{"compound": "otherwise H-covered Ge(001)-2×1", "system": "reaction SiF4(g) → SiF3* + F* (dissociative adsorption) at the two atoms of one dimer (bare Ge and bare Ge), 2.56 nm² cell", "method": "HSE06-D3(BJ)//r²SCAN+rVV10", "remark": "r2SCAN+rVV10 missed its lab check on barriers", "Ea from the adsorbed state [eV]": 0.69, "ETS relative to separated reactants [eV]": 0.38, "activation energy of the reverse reaction [eV]": 1.09, "overall energy barrier (largest rise from any state to a later one) [eV]": 0.69}
{"compound": "GaN(0001) with 75% of the surface Ga atoms terminated by NH₂ and 25% by NH₃", "system": "etch step *Ga + *NH2 + HF(g) + NH3(g) → *Ga-F + NH3(g) + NH3(g) (HF turning NH2 into NH3, with NH3 as the proton's relay), surface unit cell of 1.05 nm²", "method": "ωB97M-V//r²SCAN+rVV10", "remark": "not checked against measurements; the polar slab has an unscreened field", "ΔE‡ from an intermediate [eV]": 1.25, "transition state energy with respect to the separated reactants [eV]": 0.06, "activation energy of the reverse reaction, measured from an intermediate [eV]": 0.91}
{"compound": "Cl/Si₀.₅Ge₀.₅(100)-(2×1) at a coverage of one Cl on each dimer atom", "system": "etch step (*Si)2SiCl2 + Cl2(g) → (*Si)SiCl3 + *SiCl (Cl2 breaking the Si-Si back bond; once the site has reacted with 1 Cl2), scission of the 2.33 Å bond at the Si center initially coordinated by Cl (2.04 Å), Cl (2.06 Å), Si (2.33 Å) and Si (2.33 Å), 1.22 nm² cell", "method": "HSE06-D3(BJ)//r²SCAN+rVV10", "remark": "r2SCAN+rVV10 missed its lab check on barriers; a higher saddle may lie on the way; a lower path may exist; includes the strain of a crowded layer; one random arrangement of the alloy", "Ea (from the adsorbed state) [eV]": 1.18, "TS energy relative to isolated reactants [eV]": 0.98, "reverse barrier height [eV]": 3.57, "overall energy barrier (largest rise from any state to a later one) [eV]": 1.18}
{"compound": "otherwise bare InP(110)", "system": "reaction Ga(CH3)2* → GaCH3* + CH3* (decomposition of an adsorbed fragment; the group's CH3 moves to a surface In atom that is bonded to its site, and its Ga atom bonds to a surface P atom that is two bonds from its site) at two bonded surface atoms (In-CH3 and P-Ga(CH3)2), surface cell area 1.47 nm²", "method": "ωB97M-V//r²SCAN+rVV10", "remark": "r2SCAN+rVV10 missed its lab check on barriers", "barrier height [eV]": 0.92, "activation energy of the reverse reaction [eV]": 0.46}
{"compound": "bare monoclinic HfO2(-111)", "system": "reaction GaEt3 → GaEt2* + Et* (dissociative adsorption), 1.31 nm² cell", "method": "r²SCAN+rVV10", "remark": "this method missed its lab check on barriers; a lower path may exist", "Ea from the adsorbed state [eV]": 0.50, "ETS relative to separated reactants [eV]": -1.38, "activation energy of the reverse reaction [eV]": 0.03, "overall energy barrier (largest rise from any state to a later one) [eV]": 0.50}
{"compound": "hydroxylated monoclinic-phase ZrO₂(1̄11) slab with 2.3 on-top OH, 2.3 bridging OH and 2.3 H₂O per nm²", "system": "reaction O-H* + SiH2(NEt2)2 → O-SiH2(NEt2)* + HNEt2 (first ligand exchange), surface cell area 1.33 nm²", "method": "ωB97M-V//r²SCAN+rVV10", "remark": "r2SCAN+rVV10 missed its lab check on barriers; a higher saddle may lie on the way; the saddle covers only part of the step", "ΔE‡ (from an intermediate) [eV]": 0.27, "ETS relative to separated reactants [eV]": -1.26, "backward barrier from the adsorbed products [eV]": 0.22, "overall energy barrier including desorption (largest rise from any state to a later one) [eV]": 0.63}
{"compound": "α-cristobalite SiO2(101) with 4.9 single silanols per nm²", "system": "reaction O-Sn(OMe)3* + H2O → O-Sn(OH)(OMe)2* + MeOH (co-reactant's ligand exchange; following O-H* + Sn(OMe)4 → O-Sn(OMe)3* + MeOH; the grafted Sn is bonded to one O and one OH of the surface), 1.63 nm² cell", "method": "rev-vdW-DF2//r²SCAN+rVV10", "remark": "r2SCAN+rVV10 missed its lab check on barriers", "activation energy Ea measured from the adsorbed state [eV]": 0.38, "TS energy relative to isolated reactants [eV]": -0.51, "backward activation energy from the adsorbed product complex [eV]": 0.30, "overall energy barrier including desorption (largest rise from any state to a subsequent one) [eV]": 0.98}
{"compound": "LiF (100)", "system": "ligand transfer F* + SiF2Cl2 → Cl* + SiF3Cl, which hands Cl to a top Li atom (originally bonded to 5 F), surface unit cell of 1.18 nm²", "method": "r²SCAN+rVV10", "remark": "this method missed its lab check on barriers; a lower path may exist", "Ea from the adsorbed state [eV]": 0.76, "transition state energy with respect to the separated reactants [eV]": 0.32, "backward barrier from the adsorbed product state [eV]": 0.92, "overall barrier including desorption (largest rise from any state to a later one) [eV]": 0.76}
{"compound": "a-Si₂N₂O with coverages of 1.7 nm⁻² for NH₂, 3.4 nm⁻² for OH and 3.4 nm⁻² for NH", "system": "etch step (*NH)2(*O)SiF + HF(g) + H2O(g) → (*NH)(*O)SiF2 + *NH2 + H2O(g) (HF breaking the Si-N back bond, with H2O as the proton's relay), site: Si, initial bonds (Å): F 1.59, O 1.64, N 1.69, N 1.71, bond broken: 1.71 Å, cell area: 1.18 nm²", "method": "RPBE//r²SCAN+rVV10", "remark": "r2SCAN+rVV10 missed its lab check on barriers; a higher saddle may lie on the way; a proton is already shared or passed in the adsorbed state; its edge-sharing tetrahedra may be unusually reactive; one patch of a glass that a learned potential made; one site of one small amorphous model; the surface is metastable, as it has a lower form", "Ea (from the adsorbed state) [eV]": 1.52}
{"compound": "otherwise H-passivated diamond(001)-2×1", "system": "reaction PH2* → PH* + H* (decomposition of an adsorbed fragment; the group's H moves to a surface C atom that is bonded to its site) at the two atoms of one dimer (C-PH2 and bare C), surface cell area 1.01 nm²", "method": "r²SCAN+rVV10", "remark": "this method missed its lab check on barriers", "barrier height [eV]": 0.68, "activation energy of the reverse reaction [eV]": 1.70}
{"compound": "LaF3(0001)", "system": "ligand transfer F* + Al(CH3)3 → CH3* + AlF(CH3)2, which hands CH3 to a top La atom (originally bonded to 9 F; already with 2 CH3 in place of as many F), 1.33 nm² cell", "method": "HSE06-D3(BJ)//r²SCAN+rVV10", "remark": "r2SCAN+rVV10 missed its lab check on barriers; a higher saddle may lie on the way; the barrier may be largely the molecule's release from another site", "Ea from the adsorbed state [eV]": 1.78, "transition state energy with respect to the separated reactants [eV]": 0.14, "backward barrier from the adsorbed product state [eV]": 0.52}
{"compound": "θ-TaN(0001) terminated by a full layer of NH at the sites of the next N layer", "system": "reaction N-Ta(NtBu)(NEt2)2* + H → N-Ta(NtBu)(NEt2)* + HNEt2 (ligand's removal by a hydrogen atom; following N-H* + Ta(NtBu)(NEt2)3 → N-Ta(NtBu)(NEt2)2* + HNEt2; the grafted Ta is bonded to one N of the surface), surface cell area 0.89 nm²", "method": "RPBE//r²SCAN+rVV10", "remark": "not checked against measurements; its electronic state is in doubt", "Ea from the adsorbed state [eV]": 0.92, "ETS relative to separated reactants [eV]": 0.08, "backward barrier from the adsorbed products [eV]": 2.80}
{"compound": "β-Si₃N₄(0001) passivated by 6.0 NH₂ and 6.0 NH per nm²", "system": "etch step (*N)2(*NH)SiF + HF(g) + iPrOH(g) → (*N)2SiF2···*NH2 + CH3(CH(CH3)(OH))(g) (HF adding across the Si-N back bond (to *NH), with iPrOH as the proton's relay), surface unit cell of 1.50 nm²", "method": "RPBE//r²SCAN+rVV10", "remark": "r2SCAN+rVV10 missed its lab check on barriers", "Ea from the adsorbed state [eV]": 1.48, "transition state energy with respect to the separated reactants [eV]": 1.15, "backward barrier from the adsorbed product state [eV]": 0.56, "overall barrier including desorption (largest rise from any state to a later one) [eV]": 1.48}
{"compound": "otherwise clean InAs(110)", "system": "reaction Al(CH3)2* → AlCH3* + CH3* (decomposition of an adsorbed fragment; the group's CH3 moves to a surface In atom that is bonded to its site, and its Al atom bonds to a surface As atom that is two bonds from its site) at two bonded surface atoms (In-CH3 and As-Al(CH3)2), 1.57 nm² cell", "method": "rev-vdW-DF2//r²SCAN+rVV10", "remark": "r2SCAN+rVV10 missed its lab check on barriers; the surface rearranged as it relaxed", "ΔE‡ (from the start of the path) [eV]": 0.86, "activation energy of the reverse reaction [eV]": 0.30}
{"compound": "bare NiO(100)", "system": "etch step PF3(g) → F (on 1 Ni) + PF2 (on 1 O), which forms POF2, where the POF2 is held as an anion (PF3 breaking its P-F bond), 1.38 nm² cell", "method": "rev-vdW-DF2//r²SCAN+rVV10", "remark": "not checked against measurements; no Hubbard U", "ΔE‡ relative to the initial state [eV]": 0.91, "transition state energy with respect to the separated reactants [eV]": 0.05, "activation energy of the reverse reaction, measured from an intermediate [eV]": 0.45, "overall barrier (largest rise from any state to a later one) [eV]": 0.91}
{"compound": "clean anatase TiO₂ (101) surface", "system": "reaction Sn(NMe2)4 → Sn(NMe2)3* + NMe2* (dissociative adsorption), 1.16 nm² surface cell", "method": "rev-vdW-DF2//r²SCAN+rVV10", "remark": "r2SCAN+rVV10 missed its lab check on barriers; crowded by its periodic images", "activation energy Ea measured from the adsorbed state [eV]": 0.07, "TS energy relative to isolated reactants [eV]": -1.99, "activation barrier for the reverse reaction [eV]": 0.04, "overall energy barrier (largest rise from any state to a subsequent one) [eV]": 0.07}